{"compound": "Sc5Sb4S", "space_group": "Immm", "system": "-0.8% uniaxial strain along [010]", "method": "r2SCAN meta-GGA", "longest Sb bond length in the first coordination shell [Å]": 2.949, "average Poisson strain [%]": 0.105}
{"compound": "CrMnSb2O8", "space_group": "Cmmm, orthorhombic", "method": "r2SCAN meta-GGA", "longest Sb bond length in the first coordination shell [Å]": 2.016}
{"compound": "Sc5Sb", "space_group": "Cmmm, orthorhombic", "system": "pressure: 1 GPa", "method": "r2SCAN meta-GGA", "longest Sb bond length in the first coordination shell [Å]": 3.289, "dilatation ΔV/V [%]": -1.502}
{"compound": "Ti6CrSb2", "space_group": "Amm2, orthorhombic", "system": "-2% uniaxial deformation along [001]", "method": "DFT (PBEsol)", "longest Sb bond length in the first coordination shell [Å]": 2.829, "average Poisson strain [%]": 0.819}